Compound & Space group & Case & Functional & Remark & Result & measured \\
\hline
Pd3Si & Pm-3m, cubic & - & r²SCAN & - & formation enthalpy -0.39 eV/atom & Pd3Si (Pnma): formation enthalpy -252.3 kJ/mol, or -0.65373 eV/atom \\
Al2PtRh & Fm-3m, cubic & - & SCAN+rVV10 & - & average volume per atom 13.4 Å³/atom & - \\
CuNi3Sn3 & Cm, monoclinic & - & PBEsol+DMFT & - & maximum PM-phase persistent d-shell moment 0.045 μ_B; largest equal-time local magnetic moment of any d shell 0.964 μ_B; quasiparticle mass enhancement 1/Z 1.195 & - \\
delafossite CuInO2 & R-3m, rhombohedral & +1.12% shear, axes [0001] and [11-20] & PBEsol+D3 & doubtful: the gap is so narrow that the bands may be inverted & effective mass of electrons 0.44 m₀ & - \\